Simulation summary

Crystal  Space group  System  Method  Remark  Surface energy per unit area [J m⁻²]
Ca6Pt5Ag  Cmmm  (010) surface, 22.0 Å film  GGA-PBEsol  -  0.84
Sr2YSbO6  R-3  (11-20) surface, 8.8 Å film  vdW-DF2  doubtful: it includes the strain energy of another functional's geometry  1.21
Sc3AsS2  P-3m1  (10-10) surface, 9.6 Å film  PET-MAD-S 1.6 (machine-learned potential)  -  1.39
Bi2Sn2Ca(10-11) surface  R-3m  11.6 Å thick  r2SCAN+D3(BJ)  doubtful: it includes the strain energy of another functional's geometry  0.87